Computed values

Compound  Symmetry  Case  Functional  net magnetic moment μ [μB per atom]
Mn2IrCo2PdGa2  P-4m2  at 8 GPa  DFT-LDA  1.1